Calculated properties

Formula, Space group, Case, Method, Remark, Result
Bi4GeTe7, P-3m1, "Te vacancy, site 2d at 1/3 2/3 0.65", HSE, further charges may be stable, charge-state transition level (0/2+) referenced to the VBM 0.55 eV; charge-state transition level (0/2+) under the CBM 0.40 eV; charge-state transition level (2-/0) referenced to the VBM 0.72 eV; charge-state transition level (2-/0) under the CBM 0.23 eV
wurtzite GaN, P63mc, Ca on Ga's site next to interstitial F, HSE, Ca_Ga–F_i(+1) can rearrange into a lower defect; Ca_Ga–F_i can rearrange into a lower defect; F_i can rearrange into a lower defect, pair binding energy for Ca(Ga) (q = 0) + F(i) (q = +1) → (Ca(Ga)–F(i)) (q = +1) (positive = bound) 0.81 eV
Ba3Sn2O7 (100), No. 139, "Ba3Sn2O7-terminated, with Ba3Sn2O7 beneath, from the bulk band edges", r²SCAN, -, electron affinity χ 2.19 eV
defect chalcopyrite ZnGa2S4, I-4, "S on Ga's site, site 2c at 0 0.5 0.25, in the growth that favours it most", r2SCAN with HSE06 band edges, further charges may be stable, defect formation energy at the valence band maximum (q = +3) 1.32 eV; defect formation energy at the valence band maximum (q = +2) 1.36 eV; defect formation energy at the valence band maximum (q = +1) 1.54 eV; defect formation energy at the valence band maximum (q = 0) 2.60 eV; defect formation energy at the valence band maximum (q = -1) 4.42 eV; defect formation energy at the valence band maximum (q = -2) 7.31 eV
Ca3BN3, No. 123, "Si substituting for B, growth conditions giving the lowest defect formation energy", r2SCAN with HSE06 band edges, -, defect formation energy at the valence band maximum (q = -1) 2.80 eV; defect formation energy at the valence band maximum (q = -2) 4.13 eV; defect formation energy at the valence band maximum (q = -3) 5.96 eV
YPS, No. 11, native Si interstitial, r2SCAN with HSE06 band edges, -, number of unpaired electrons in the +4 charge state 0.00; number of unpaired electrons in the +2 charge state 0.00; number of unpaired electrons in the 0 charge state 0.00; number of unpaired electrons in the -1 charge state 1; number of unpaired electrons in the -2 charge state 0.00; number of unpaired electrons in the -3 charge state 1
CaLu2O4, No. 62, "vacancy on the O sublattice, 4c position, (x, y, z) = (0.49, 0.25, 0.29)", HSE, further charges may be stable, charge-state transition level (1+/2+) referenced to the VBM 3.03 eV; charge-state transition level (1+/2+) under the CBM 2.32 eV; charge-state transition level (0/1+) referenced to the VBM 3.97 eV; donor ionization energy (0/1+) 1.38 eV
B2AsP, No. 115, O substituting for P, r2SCAN with HSE06 band edges, -, number of unpaired electrons in the +1 charge state 0.00; number of unpaired electrons in the 0 charge state 1